DFT results

We ran r²SCAN on Ni4Cu3Zn2 (C2/m) and found that its electronic density of states at the Fermi level N(E_F) is 0.48 per eV per atom.
When Ti2Pd2In (P4/mbm) is calculated with r²SCAN, the atomic volume is 16.9 Å³ per atom.
When Ti3TlN (Pm-3m, cubic) is calculated with r²SCAN, the bare intraband plasma frequency ħω_p is 1.08 eV, the energy of the lowest-lying plasmon is 12.75 eV, the solar absorptance α_s (opaque) is 47 %, the T_lum (film thickness 10 nm) is 20 % and the absorptive part ε_2 of the interband dielectric function averaged from 800 to 2500 nm is 33.
When Sr2IrCuAl4 (Amm2, orthorhombic) is calculated with r²SCAN, the reflectance at 450 nm is 43 %, the reflectance at 550 nm is 45 %, the reflectance at 633 nm is 57 % and the reflectance at 650 nm is 58 %.
We ran r²SCAN on ZnIn2F4 (I4/mmm, tetragonal) and found that its energy above the convex hull is 107 meV atom⁻¹, its cohesive energy of the solid is 3.47 eV atom⁻¹ and its ρ_calc is 5.25 g/cm³.
We ran r2SCAN+U on Cs3Tl2NpCl9 (P-3m1, trigonal) and found that its mean atoms-in-molecules (AIM) charge on Cs is 0.91 e, its mean atoms-in-molecules (AIM) charge on Tl is 0.72 e, its mean atoms-in-molecules (AIM) charge on Np is 2.33 e and its mean atoms-in-molecules (AIM) charge on Cl is -0.72 e.
When Ti3Ta2Mo3 (Immm, orthorhombic) is calculated with r²SCAN, the ε_2^inter(3 eV) is 17 and the ε_2^inter(5 eV) is 17.
When Cs4FeO4 (P2_1/c, monoclinic) is calculated with r2SCAN+U, the C46 is 2.9 GPa.
When BaIn (Cmmm, orthorhombic) is calculated with r²SCAN, the 400–700 nm absorption cross section per volume of a sphere in water in the small-particle limit is 27 μm²/μm³ and the 700–1350 nm absorption cross section per volume of a sphere in water in the small-particle limit is 6.9 μm²/μm³.
We ran r2SCAN+rVV10 on Ag3Bi3ZrSe8 (R-3m, rhombohedral) and found that its shear modulus is 21.5 GPa, its tensile modulus is 57.2 GPa, its Poisson's ratio ν is 0.33, its ρ_calc is 7.26 g/cm³, its bulk modulus under hydrostatic loading is 55.5 GPa and its universal elastic anisotropy index is 0.84.
When Pd5AgAu4 (P4/mmm, tetragonal) is calculated with r²SCAN, the N(E_F) with SOC is 0.48 per eV per atom.
We ran r²SCAN on BaIn4Sn3 (P4/mmm, tetragonal) and found that its ε_2^inter(0.5 eV) is 46, its ε_2^inter(0.75 eV) is 39, its ε_2^inter(1 eV) is 37, its ε_2^inter(1.25 eV) is 27, its ε_2^inter(1.5 eV) is 23 and its ε_2^inter(2 eV) is 21.
We ran r²SCAN on EuTl2 (P6_3/mmc, hexagonal) and found that its closest Tl–Tl contact distance is 3.04 Å and its shortest Eu–Tl bond length is 3.35 Å.
We ran r²SCAN on CmCu2P2 (P-3m1, trigonal) and found that its formation energy E_f calculated with spin–orbit coupling (SOC) is -0.768 eV atom⁻¹ and its N(E_F) with SOC is 0.46 per eV per atom.
We ran r²SCAN on SrRhCuSi2 (I-4m2, tetragonal) and found that its electronic density of states at the Fermi level N(E_F) is 0.55 per eV per atom.
When the 99Ru Mössbauer spectrum of CaLa2YRu (P4/mmm) is calculated with r²SCAN, the Ru isomer shift relative to Ru metal is 0.34 mm/s, the Ru quadrupole coupling constant is -0.18 mm/s, the principal component of the electric field gradient at the ruthenium site is -2.34 ×10²¹ V/m² and the η_Q(Ru) is 0.00.
When Ca3PdPt6B2 (R-3m, rhombohedral) is calculated with r²SCAN, the shear modulus is 66.2 GPa, the tensile modulus is 173 GPa, the Poisson's ratio ν is 0.30, the ρ_calc is 11.9 g/cm³, the bulk modulus under hydrostatic loading is 147 GPa and the universal elastic anisotropy index is 0.58.
We ran HSE on RaHgF5 (Immm, orthorhombic) and found that its calculated min. direct gap is 1.24 eV.
We ran r²SCAN on ZnP (Pbca, orthorhombic) and found that its calculated min. direct gap is 1.41 eV.
We ran r2SCAN+U on BaMnVF7 (C2/c) and found that its n(F 2p) per atom summed over filled states is 5.7 and its centroid of the occupied F 2p PDOS (E_VBM = 0) is -4.48 eV.
When Ca3As2 (R-3c) is calculated with r²SCAN, the r2SCAN band gap without spin-orbit coupling is 1.74 eV.
We ran r²SCAN on SrMn2As2 (I4/mmm, tetragonal) and found that its hole effective mass m_h* in the (001) plane is 2.2 mₑ and its hole eff. mass (c direction) is 0.41 mₑ.
We ran r²SCAN on Sc2Ir2Ga3 (C2/m, monoclinic) and found that its worst-axis ρ_0λ is 18.6 ×10⁻¹⁶ Ω m².
We ran r2SCAN+U on Pb2MnReO6 (I4mm, tetragonal) and found that its mean atoms-in-molecules (AIM) charge on Pb is 1.42 e, its mean atoms-in-molecules (AIM) charge on Mn is 1.58 e, its mean atoms-in-molecules (AIM) charge on Re is 2.79 e and its mean atoms-in-molecules (AIM) charge on O is -1.20 e.
We ran HSE on Be2SnSiP4 (I-4) and found that its calculated min. direct gap is 1.91 eV, its calculated band gap with SOC is 1.60 eV and its calculated lowest direct energy gap with spin–orbit effects is 1.88 eV.
When ordered AuIn1.5Ga0.5 (P-4m2, tetragonal) is calculated with r²SCAN, the worst-axis ρ_0λ is 12.6 ×10⁻¹⁶ Ω m².
When Co2Ni3As2 (Ibam) is calculated with r²SCAN, the orbital-resolved DOS at E_F for Co 3d (eV⁻¹ per Co atom) is 0.75, the orbital-resolved DOS at E_F for Ni 3d (eV⁻¹ per Ni atom) is 0.57, the orbital-resolved DOS at E_F for As 4s (eV⁻¹ per As atom) is 0.033 and the orbital-resolved DOS at E_F for As 4p (eV⁻¹ per As atom) is 0.18.
We ran r²SCAN on Sr2Cu4GeSb3 (P-4m2, tetragonal) and found that its 400–700 nm absorption cross section per volume of a sphere in water in the small-particle limit is 15 μm²/μm³ and its 700–1350 nm absorption cross section per volume of a sphere in water in the small-particle limit is 9.1 μm²/μm³.
When KGaH4 (Pnma) is calculated with r²SCAN, the bulk modulus is 13 GPa.
When Ta2NbMoB4 (Amm2, orthorhombic) is calculated with r²SCAN, the worst-axis ρ_0λ is 15.5 ×10⁻¹⁶ Ω m².
We ran r²SCAN on LaGeF (Cmcm, orthorhombic) and found that its n(La 5d) per atom summed over filled states is 1.6, its centroid of the occupied La 5d PDOS (E_F = 0) is -3.90 eV, its n(La 4f) per atom summed over filled states is 0.2, its centroid of the occupied La 4f PDOS (E_F = 0) is -3.03 eV, its n(Ge 4s) per atom summed over filled states is 1.3 and its centroid of the occupied Ge 4s PDOS (E_F = 0) is -8.75 eV.
When In5Ga2Sn2 (C2/m) is calculated with r²SCAN, the CIE L* is 92, the CIELAB red-green coordinate a* is 0.00, the b* value is 0.00 and the chroma (C*_ab) is 0.00.